Computed values

We ran HSE06 on BaTb2O4 (P21/m) (remark: 4f levels left out) and found that its calculated bandgap is 4.59 eV.

When Ta14HgGa3SnC10 (P3m1) is calculated with r²SCAN, the calculated bandgap is 0.00 eV.

When a (0001)-oriented surface of Mo13N18 (P-62m) (slab: large) is calculated with learned potential, on a structure that it relaxed and DFT didn't, the E_ads(F) from an ML potential on its own relaxed geometry without DFT relaxation is 1.12 eV.

When interstitial H in cinnabar (HgS) (P3121) is calculated with the study of a defect (r2SCAN+rVV10, against HSE06's band edges), the formation energy of the defect with the Fermi level at mid-gap, under growth conditions that favour it is 1.03 eV and the formation energy of interstitial H⁺ with the Fermi level at the valence band maximum is -0.07 eV.

When PtCu6Ga (Fm-3m) is calculated with r²SCAN, the B0 is 168 GPa.

When Si2TeO7 (Pa-3) is calculated with HSE06, the calculated smallest direct gap is 4.87 eV.

When TlHf3Te2 (P4/mmm) is calculated with r2SCAN+rVV10, the cell volume per atom is 25.1 A^3/atom.

When ThRh2Ge2 (I4/mmm) is calculated with HSE06, the cell volume per atom is 17.9 A^3/atom.

We ran r2SCAN+rVV10 on Cs3Pt2 (R-3) and found that its ρ is 6.67 g cm⁻³, its energy above the convex hull of competing phases is 195 meV per atom and its E_coh is 2.86 eV per atom.

We ran the study of doping limits (r2SCAN, against HSE06's band edges) on Cs11KMg2Ge16 (P21) and found that its EF − EV at the p-type doping limit is 0.92 eV, its upper limit of the Fermi level under n-type doping, measured down from the CBM is 0.43 eV and its lower of the n-type and p-type doping limits is 0.43 eV.

When the (131) surface of Zr6ON5 (C2/m) is calculated with the study of adsorption in HSE06 (starting from r2SCAN's structures), the CO adsorption energy (HSE06) is -1.12 eV.

When VBO4 (C222_1) is calculated with r²SCAN, the cell volume per atom is 13.7 A^3/atom.